Calculated properties

HfTiSnPtSe8 in P2/m
functional: vdW-DF
remark: doubtful: the cell and its end members may not have kept one structure
energy of mixing from Hf2SnPtSe8 and Ti2SnPtSe8 in the P2/m structure: -1.975 meV/atom